tetragonal GdAgO (P4/nmm) / PBEsol+U / density of states within about 0.2 eV of the Fermi level: 0.122 states/eV per atom / spin polarisation near the Fermi level: 10.16 % / largest spin moment on one atom: 6.857 μB
hexagonal Nd2AuZnSi2 (P-6m2), 4 GPa / LDA (VWN) / density of states within about 0.2 eV of the Fermi level: 4.078 states/eV per atom / spin polarisation near the Fermi level: 94.05 % / largest spin moment on one atom: 3.268 μB